Simulation summary

According to LDA, Pt₂HgTe₃ (space group No. 164) (-2% isotropic strain within the (0001) plane) has a DOS within ~0.4 eV of EF of 0.230 states/eV per atom.
At the PBE level, Fe2PdZn (space group P4/mmm) (remark: not the ground state; doubtful: the average over energy may be far from the value at the Fermi level itself, and can even change the other way) shows a DOS within ~0.4 eV of EF of 1.182 states/eV per atom.
According to rev-vdW-DF2, Fe₉PtPd₂ (space group No. 123) has a DOS within ~0.4 eV of EF of 1.199 states/eV per atom, a spin polarization ratio near the Fermi energy of -43.72 % and a largest local magnetic moment (spin contribution) of 2.665 μ_B.
At the PBEsol level, TiCo₆Ge₆ (space group No. 191) (-1% isotropic strain within the (112̄0) plane) shows a DOS within ~0.4 eV of EF of 0.769 states/eV per atom, an energy relative to the unstrained structure of 3.633 meV/atom and a mean biaxial stress (tension positive) of -4.453 GPa.